HSE06 ΔSCF on r2SCAN+rVV10 geometries gives a Cl atom (bonded to B) of intact adsorbed BCl3 on F-terminated amorphous Al2O3 (7.2 F nm⁻²) (areal coverage of 0.90 per square nanometer) (remark: not checked against measurements; one small patch, and a learned potential made the glass; the surface is metastable, as it has a lower form; partly dissociated, with a bond stretched by over 18%; at best metastable, as a reacted form is lower; a bond of the surface opens) a Cl 2p3/2 binding energy shift relative to Cl bonded to B in gas-phase BCl3 of -1.28 eV.
r2SCAN gives Zr-doped ZnO (P63mc, 2.78% of Zn sites substituted, 1.2×10²¹ cm⁻³) (periodic neutral impurities, r2SCAN lattice of the undoped host, spin-orbit coupling neglected) (remark: the same calculation in HSE06 missed its lab check) a m*_opt ∥ c (undoped host, rigid bands, same n) of 0.551 m0 and an optical effective mass for E ⊥ c (pure host, rigid bands, equal electron count) of 0.573 m0.
transition-state theory on rev-vdW-DF2//r2SCAN+rVV10 gives the reaction pyridine → C5H4N* + H* (by C-H scission) on clean W(110) surface (1.13 nm² surface unit cell, gas-phase pressure of 10 Pa) (remark: this method missed its lab check on sticking probabilities) an Arrhenius activation energy at 250 °C, relative to the adsorbed state of 0.61 eV, a base-10 logarithm of the unimolecular rate constant from the adsorbed state in s⁻¹ at 250 °C of 7.6, a log10 of the backward rate constant (s⁻¹) at 250 °C of 4.6 and a log10 of the reactive uptake coefficient at 250 °C of 0.0.
ωB97M-V//ωB97X-D3(BJ) gives the gas-phase dissociative electron attachment e⁻ + MoCp2F2 → MoCpF2 + Cp⁻ (remark: not checked against measurements; a ground state's spin is unsure) a thermodynamic threshold (T = 0 K) of 0.71 eV.
r2SCAN+rVV10 predicts that pseudomorphic titanium on a bare WC (0001) surface terminated by tungsten (2 ML film) has a WF of 4.22 eV, a nearest-neighbour distance between first-layer atoms and substrate W atoms of 2.80 angstrom, an absolute value of the Hirshfeld-projected spin moment per atom, top layer of 1.17 μB and a d-band center of the top layer relative to the Fermi level of 1.28 eV.
ωB97M-V//ωB97X-D3(BJ) predicts that the gas-phase dissociation ZrCl2(OMe) → ZrCl2 + OCH3 (remark: not checked against measurements) has a D_0 of 5.23 eV.
BEEF-vdW on rescaled rev-vdW-DF2 geometries predicts that substitutional Ag at a site 2.3 Å below the Pt(111) surface (remark: the same calculation in rev-vdW-DF2 missed its lab check on pure metals) has a ΔE_sub (Ag from Ag(s), Pt to Pt(s)) of -0.02 eV and an energy change on moving the impurity to this site from an equivalent site 4.6 Å below the surface of -0.15 eV.
r2SCAN predicts that the H_i–Sc_Ga pair in alpha-gallium(III) nitride (charge -1, Cs symmetry, local vibrational mode: the 3rd highest of 4) has a harm. freq. of 1199 1/cm and an ω_harm (defect H → D) of 885 1/cm.
detailed balance with unit sticking on r2SCAN+rVV10//rev-vdW-DF2 predicts that Al(Me-amd)Cl2 adsorbed on Al/Co-terminated CoAl(110) (Me-amd: N,N'-dimethylacetamidinate) (remark: the same calculation in rev-vdW-DF2 missed its lab check on binding energies; the slab's lower magnetic state isn't used) has a lg(k_des/s⁻¹) at T = 200 °C of -4.0, a lg(k_des/s⁻¹) at T = 300 °C of 0.3 and a lg(k_des/s⁻¹) at T = 400 °C of 3.3.
detailed balance with unit sticking on rev-vdW-DF2 predicts that adsorbed CH3Cl on Mo(110) (remark: this method missed its lab check on binding energies) has a lg(k_des/s⁻¹) at T = 200 °C of 8.4, a lg(k_des/s⁻¹) at T = 300 °C of 9.6 and a lg(k_des/s⁻¹) at T = 400 °C of 10.3.
ωB97M-V/SMD//B3LYP-D4 gives Ge–O bond cleavage in GeF3-OGe(OH)3 (a cluster model of GeO2) by HF2⁻ in aqueous solution (3 extra explicit H2O, [etchant] = 1 M, associative pathway) (remark: this method missed its lab check; no saddle was found, so a constrained structure stands in for it; in ωB97M-V/SMD it lies below a neighboring minimum, so is no barrier from that side) a Gibbs free energy of the first transition state (Ge-F bond formation and H transfer) relative to the separated reactants at 25 °C of 12.8 kJ mol⁻¹.
r2SCAN + T-matrix and Boltzmann transport predicts that the point defect As_O in monoclinic hafnia (threefold-coordinated O site, -1 charge state, off-center As, free-carrier scattering neglected, defect concentration 1×10²⁰ cm⁻³, directionally averaged) (remark: this method missed its lab check on dopants that give free carriers; the defect's scattering is probably a little low; the host's anharmonic force constants fit less well than usual) has a lattice thermal conductivity at 300 K with defect scattering from force-constant changes only of 9.57 W/(m K).
r2SCAN predicts that Ni substituting for Ru at the Σ5 (310)[001] symmetric tilt grain boundary in CsCl-type RuAl (substituting on the most open Ru site, one solute atom per 0.84 nm²) (remark: not checked against measurements) has an energy of the segregated solute minus that of the solute on a substitutional site in bulk RuAl of 0.46 eV.
CCSD(T)//ωB97X-D3(BJ) gives gaseous MgO (name: magnesium monoxide) (remark: not checked against measurements; not a one-electron transition, so may not be a spectrum's first strong band) an electron affinity at the fixed neutral geometry of 1.77 eV.
PBEsol ΔSCF on r2SCAN+rVV10 geometries predicts that a Cl atom (bonded to Mo; one of 2 alike) of intact adsorbed MoOCl4 on TiN(111) with a complete O monolayer at the would-be N positions and 1/3 ML of H bound to O (areal coverage of 1.08 per square nanometer) (remark: its lab check passed, but had no case like this; an idealized termination; a bond of the surface opens; a charge-transfer final state, so the main line may lie higher) has a Cl 2p3/2 core-electron binding energy (CEBE) from EF on a scale anchored to one measured line of 198.16 eV.
PBEsol gives the Ti-terminated rock-salt TiN(111) / L12 Al3Sc(111) junction (bottom-to-top order, commensurate at 4:1 surface unit cells, ≤1.8% strain, close-packed directions aligned) (remark: the same calculation in r2SCAN missed its lab check; an idealized interface) a work of adhesion between TiN (bottom) and Al3Sc (top) of 4.05 J/m2.